Simulation summary

Q: What does Stillinger-Weber (force field) give for Zn4Se2STe (space group I-42m)?
A: The bulk modulus is 76 GPa.

Task: estimate the DFT-PBEsol result for intermetallic BaAl2Sn2 (space group I4/mmm).
Answer: bulk modulus 44 GPa